Computed values

We ran r²SCAN+rVV10 on SrPdS2O [Cmcm, No. 63] (using the SrNiS2O cell parameters) and found that its density of states within about 0.2 eV of the Fermi energy is 0.378 states/eV per atom.
We ran PBEsol on LaAu2Li2 [I4/mmm, No. 139] (+1.6% isotropic strain within the (001) plane) and found that its density of states within about 0.2 eV of the Fermi energy is 0.480 states/eV per atom, its E_strained − E_unstrained is 2.859 meV atom⁻¹ and its mean biaxial stress (tension positive) is 1.405 GPa.
We ran PBEsol on Mg4Pt2GaPb [P-6m2, No. 187] (using the Mg4Pt2GaGe cell parameters) and found that its density of states within about 0.2 eV of the Fermi energy is 0.163 states/eV per atom.
When HfFeCu4 [F-43m, No. 216] is calculated with PBEsol, the density of states within about 0.2 eV of the Fermi energy is 1.441 states/eV per atom, the spin polarisation near the Fermi level is -66.12 % and the maximum atom-resolved spin moment is 2.358 Bohr magnetons.
We ran PBEsol+SOC on HoCo3Cu2 [P6/mmm, No. 191] and found that its density of states within about 0.2 eV of the Fermi energy is 1.641 states/eV per atom, its maximum atom-resolved spin moment is 3.428 Bohr magnetons and its maximum absolute m_orb over all atomic sites is 3.892 Bohr magnetons.
When Ti2TaCo [Ama2] (on the lattice of Ti2TaIr) is calculated with HSE06, the density of states within about 0.2 eV of the Fermi energy is 0.576 states/eV per atom.
We ran AM05 on Ni3Ga [I4/mmm] (-1.5% uniaxial strain along [110]) (remark: doubtful: the average over energy may be far from the value at the Fermi level itself, and can even change the other way) and found that its density of states within about 0.2 eV of the Fermi energy is 1.301 states/eV per atom.
We ran BEEF-vdW on Rh5Co [P-3m1, No. 164] and found that its density of states within about 0.2 eV of the Fermi energy is 1.296 states/eV per atom, its spin polarisation near the Fermi level is -8.20 % and its maximum atom-resolved spin moment is 1.735 Bohr magnetons.
We ran PBEsol on PdNiCuSn [Pmmm, No. 47] (+1.2% [001]/[010] shear strain) and found that its density of states within about 0.2 eV of the Fermi energy is 0.434 states/eV per atom, its avg. Fermi velocity vF is 5.852 10⁵ m/s, its E_strained − E_unstrained is 0.341 meV atom⁻¹ and its shearing stress (τ) is 0.695 GPa.
When LaLu5IrSe2 [Amm2] (on the lattice of LaLu5IrTe2) is calculated with r²SCAN+SOC, the density of states within about 0.2 eV of the Fermi energy is 0.794 states/eV per atom.
We ran HSE06 on FePdNi6 [P4/mmm, No. 123] and found that its density of states within about 0.2 eV of the Fermi energy is 0.293 states/eV per atom, its spin polarisation near the Fermi level is -34.18 % and its maximum atom-resolved spin moment is 3.491 Bohr magnetons.
We ran r²SCAN-L on Sb2InSn [P4/mmm, No. 123] (-2% isotropic strain within the (001) plane) (remark: doubtful: the k-mesh, or the interpolation on it, may be too coarse) and found that its density of states within about 0.2 eV of the Fermi energy is 0.499 states/eV per atom and its avg. Fermi velocity vF is 8.653 10⁵ m/s.
When ScRu2Sb2 [I4/mmm, No. 139] is calculated with LDA (VWN), the density of states within about 0.2 eV of the Fermi energy is 0.570 states/eV per atom.
When NpNi2Ge2 [I4/mmm, No. 139] is calculated with PBEsol+SOC (remark: not the ground state), the density of states within about 0.2 eV of the Fermi energy is 1.699 states/eV per atom, the maximum atom-resolved spin moment is 3.065 Bohr magnetons and the maximum absolute m_orb over all atomic sites is 3.379 Bohr magnetons.
We ran PBEsol on Ta2Mn2Cr3Ru [Pmmm] (on the lattice of Mn2V2Cr3Ru) and found that its density of states within about 0.2 eV of the Fermi energy is 0.825 states/eV per atom, its spin polarisation near the Fermi level is 31.59 % and its maximum atom-resolved spin moment is 2.218 Bohr magnetons.
When Cu3Ga [Fm-3m, No. 225] is calculated with HSE06, the density of states within about 0.2 eV of the Fermi energy is 0.220 states/eV per atom and the avg. Fermi velocity vF is 14.40 10⁵ m/s.
We ran HSE06 on CMn2 [P-3m1, No. 164] and found that its density of states within about 0.2 eV of the Fermi energy is 0.344 states/eV per atom, its spin polarisation near the Fermi level is -39.11 %, its modulus of rigidity (Hill average) is 82.40 GPa, its Hill-averaged Young's modulus is 201.6 GPa, its elastic tensor component C11 is 309.9 GPa and its elastic tensor component C12 is 46.37 GPa.
We ran LDA on Y2MnPt3Si4 [P-4m2, No. 115] and found that its density of states within about 0.2 eV of the Fermi energy is 0.483 states/eV per atom.
We ran rev-vdW-DF2 on SnNS3 [R-3, No. 148] (-3.6% uniaxial deformation along [11-20]) and found that its density of states within about 0.2 eV of the Fermi energy is 0.244 states/eV per atom, its E_strained − E_unstrained is 1.643 meV atom⁻¹ and its uniaxial stress (tension positive) is -0.790 GPa.
We ran rev-vdW-DF2 on PdSnS4 [P2/m, No. 10] and found that its density of states within about 0.2 eV of the Fermi energy is 0.072 states/eV per atom.
We ran PBEsol on Zr3Ir2Cu [Cmmm, No. 65] and found that its density of states within about 0.2 eV of the Fermi energy is 0.621 states/eV per atom.
We ran WC on Nb3Au2 [I4/mmm] and found that its density of states within about 0.2 eV of the Fermi energy is 0.695 states/eV per atom.
When TaCo3 [P63/mmc, No. 194] is calculated with SCAN, the density of states within about 0.2 eV of the Fermi energy is 0.754 states/eV per atom.
We ran rVV10 on SbTe3 [Cmcm, No. 63] and found that its density of states within about 0.2 eV of the Fermi energy is 0.546 states/eV per atom.